compound & system & functional & remark & result \\
\hline
2D PbS (monolayer, SnS prototype) & relaxed from a polar initial structure & GGA-PBEsol & not checked against measurements; it has no polar well & unit-cell length along the armchair direction 4.167 Å; zigzag lattice parameter a$_{zz}$ 4.167 Å; out-of-plane distance Δz between the two surface atomic planes 2.81 Å; ferroelectric displacement of the metal atoms in the armchair direction -0.001 Å \\
an SnS-type monolayer of SnSiSeTe (Si and Te above, Sn and Se below) & relaxed from a polar start & r²SCAN & not checked against measurements; another form is lower than the polar one & unit-cell length along the armchair direction 4.623 Å; zigzag lattice parameter a$_{zz}$ 4.079 Å; out-of-plane distance Δz between the two surface atomic planes 2.84 Å; ferroelectric displacement of the metal atoms in the armchair direction 0.468 Å; electrostatic potential difference (top vacuum minus bottom vacuum) -0.618 V \\
an SnS-type monolayer of SiSe & relaxed from a polar start & DFT-LDA & not checked against measurements; another form is lower than the polar one & unit-cell length along the armchair direction 3.963 Å; zigzag lattice parameter a$_{zz}$ 3.794 Å; out-of-plane distance Δz between the two surface atomic planes 2.53 Å; ferroelectric displacement of the metal atoms in the armchair direction 0.279 Å \\